At the PBEsol level, substitutional Bi (Nb site) at the 1/2⟨111⟩ dislocation of screw character in Nb (Im-3m, #229) (dislocation with b = 1/2⟨111⟩ lying along ⟨111⟩, defect–image distance 8.5 Å along the line) shows a nearest-neighbor distance of Bi in the bulk of 2.89 angstrom and a Löwdin partial charge of Bi in bulk material of -0.06 e.